## Si dangling bond (backed by two Si and one O) with added O near the interface of HfO2 on Si(001), 0.5 Å into the Si from interface 1, the upper (001) face of Si against HfO2
HISS results
remark: one site in one model; the site was built around H, so may be tight; a lower structure may be missing; the passivant also bonds to other atoms; not checked against measurements
binding energy (positive if bound) relative to a free O atom (charge -1 before and after): 6.88 eV
binding energy (positive if bound) relative to a free O atom (Fermi level at the VBM of Si): 5.10 eV
binding energy (positive if bound) relative to a free O atom (Fermi level at mid-gap of Si): 6.22 eV
binding energy (positive if bound) relative to a free O atom (Fermi level at the CBM of Si): 6.88 eV

## monoclinic hafnium oxide, substitutional Mg impurity at the Hf site paired with H in an interstitial position (Mg(Hf)–H(i)), charge 0, spin 1/2, about C1 symmetry, nucleus: Hf with 7 O at 2.04 to 2.27 Å, 2.1 Å from the atom with the most spin
DD-PBE0 on HSE06 geometries results
remark: this charge is never the stable one; the isotropic part lacks core polarization
isotropic ¹⁷⁷Hf hyperfine coupling a: -17.4 MHz
axial ¹⁷⁷Hf hyperfine coupling b (A∥ = a + 2b): -0.63 MHz

## sapphire (alumina), substitutional Zn impurity at the Al site (ZnAl), in its lowest form at each charge
DFT-r2SCAN results
remark: not checked against measurements
transition level above valence band (0/-1): 0.76 eV
pressure coefficient of the transition level's height above the valence band (0/-1): 8 meV/GPa
pressure coefficient of the transition level's depth below the conduction band (0/-1): 41 meV/GPa

## GaN (wurtzite), Dy content 8.33% of cation sites, stress-free, one quasi-random Ga44Dy4N48 cell, lowest unconstrained path found for polarization reversal in 48 formula units
DFT-PBEsol results
remark: not checked against measurements
switching barrier: 95.9 meV per formula unit

## gaseous ZnH(NH2), name: amidohydridozinc
binary-encounter-Bethe (BEB) theory on Hartree-Fock orbitals with an ωB97M-V threshold results
remark: not checked against measurements
total electron-impact ionization cross section at 10 eV: 0.0989 Å²
total electron-impact ionization cross section at 12 eV: 0.405 Å²
total electron-impact ionization cross section at 15 eV: 1.16 Å²
total electron-impact ionization cross section at 20 eV: 2.39 Å²
total electron-impact ionization cross section at 30 eV: 4.12 Å²
total electron-impact ionization cross section at 50 eV: 5.62 Å²

## amorphous InGaZnO4 (cooled at 270 K/ps), O atom (bonded to 1 In and 2 Ga; 3.64 Å from the defect) at interstitial H (charge -1; as a hydroxyl; nearest metals Ga at 2.2 Å, Ga at 2.3 Å, Ga at 2.6 Å, Zn at 2.7 Å and Ga at 2.8 Å)
DFT-r2SCAN results
remark: such values missed their lab check; a learned potential made the glass; metals trap two of the electrons, and in HSE06 such forms are almost never as stable as charge +1; includes a lasting rearrangement of the glass
quadrupole coupling C_Q of ¹⁷O: 5.29 MHz
field-gradient asymmetry η: 0.32

## elementary step *CH3CH2CH2CH2 → *CH3CH2CH2CH + *H on the Ni/Si-terminated (010) facet of NiSi in the cell setting with b < a < c
rev-vdW-DF2 results
remark: this method missed its lab check
activation barrier from the adsorbed reactant: 1.41 eV

## clean (100) surface of TiN, Ru atom (bonded to 7 C) of intact adsorbed tricarbonyl(2,3-dimethylbutadiene)ruthenium, coverage 0.86 per nm²
r2SCAN ΔSCF on r2SCAN+rVV10 geometries results
remark: its lab check passed, but had no case like this; its calibration, in a metal, may not carry over; less sure for a transition metal in a compound
core-level Ru 3d5/2 binding energy (from the Fermi level, calibrated to one measured line): 281.42 eV